Simulation summary

| formula | symmetry | case | functional | remark | result |
|---|---|---|---|---|---|
| N_O near the Al2O3/Al0.25Ga0.75N(0001) interface | - | interface 2 between Al0.25Ga0.75N (N face, (000-1)) and amorphous Al2O3, 1.7 Å into the Al2O3, 3 Al nearest neighbours | HSE06 | one site in one model | net spin moment of the cell at charge 0 1 μ_B; closest-neighbor bond length of the N atom, to Al, charge state 0 1.907 Å; atomic charge of N in the intrinsic atomic orbital basis, charge state 0 -0.74 e; maximum Hirshfeld spin moment on a single atom (N), charge state 0 0.76 μ_B |
| gaseous Co(acac)(C2H4)⁺ | - | quartet, cation of: (acetylacetonato)(ethylene)cobalt | PBE0-D3(BJ)//ωB97X-D3(BJ) | - | doublet–quartet electronic energy gap (E_D − E_Q) 0.57 eV |
| clean GaN(10-10), strained by +1.5% in its plane | - | reaction NH3(g) → NH2* + H* (dissociative adsorption; NH2 goes to the Ga atom and H to the N atom) at two bonded surface atoms (bare Ga and bare N), 1.35 nm² cell | ωB97M-V//r²SCAN+rVV10 | r2SCAN+rVV10 missed its lab check on barriers | activation barrier relative to the adsorbed state 0.89 eV; apparent barrier referenced to separated reactants -0.68 eV; reverse reaction barrier 1.32 eV |
| amorphous Ga-Zn oxide (Ga:Zn = 2:1) | - | Ga atom (neighbours O at 1.80, 1.85, 1.88 and 1.93 Å; nearest metal Ga at 2.76 Å; 2.39 Å from the defect) at an O vacancy (charge +2; the missing O was bonded to 2 Ga and 1 Zn; nearest metals Ga at 2.0 Å, Ga at 2.4 Å, Zn at 2.9 Å, Ga at 3.0 Å and Zn at 3.7 Å) | LAK ΔSCF on r²SCAN geometries | not checked against measurements; a learned potential made the glass; includes a lasting rearrangement of the glass; without the cell's charged background, about 0.2 eV higher per unit of positive charge | E_B(Ga 2p) − ⟨E_B(Ga 2p, defect-free film)⟩ 0.66 eV |
| ordered Ga0.75Al0.25P | No. 215 | Pd on the Al site (Pd_Al), ordered phase of the alloy | DD-RSH-CAM | - | no-phonon line energy for electron trapping by the defect in charge state 0 1.46 eV; lattice relaxation energy for electron capture by the 0 charge state 0.21 eV; average vibrational quantum for electron capture by a centre of charge 0 29 meV; lower bound on the HR factor for electron capture at charge 0 7.5; classical electron capture barrier for charge state 0 1.80 eV; PL peak position for radiative electron capture by the 0 charge state 1.24 eV |
| thermal ALD of Pt on Pt(111) from Pt(CH3)2(cod), then O2, then H2 | - | doses: 10 Pa for 2 s then 100 Pa for 10 s then 100 Pa for 10 s, with 5 s purges, cod: 1,5-cyclooctadiene | a mean-field microkinetic model on r²SCAN+rVV10//rev-vdW-DF2 (worse than guessing on published processes) | this model missed its lab check; the precursor already loosens a ligand as it lands; the model has no sink for the precursor's carbon, so any that stays limits growth; no growth of Pt, with solid C favoured; that may be false, as this functional puts deposition too far uphill | net Pt GPC at 200 °C 0.0088 atoms/nm² |
| monoclinic HfO2 | - | complex formed by N on the O site and N on the O site (N_O–N_O), O sites: CN = 3 to Hf, d_avg = 2.08 Å, and CN = 3 to Hf, d_avg = 2.08 Å, M = 0 μB (q = 0), 1 μB (q = -1), metastable at q = -1 | DD-r²SCAN | it has rearranged away from the named sites; one charge is never the lowest (negative U); such values missed their lab check | vertical photoionization energy for electron emission from charge state -1 2.50 eV |
| bare monoclinic ZrO2(-111) | - | Cl atom (in Cl3Ti; bonded to Ti, and to Zr of the surface) of the adsorbed product of the step TiCl3* → TiCl2* + Cl* (earlier: TiCl4 dissociates at its bond to Cl), coverage 0.75 per nm² | r²SCAN on r²SCAN+rVV10 geometries | the product may have lower forms | ground-state QTAIM charge of Cl -0.62 e; Cl Bader charge (core-hole state, incl. hole charge) 0.05 e; change in adsorbate Bader electron population from the ground state to the core-hole state (overestimates electron transfer) 0.24 |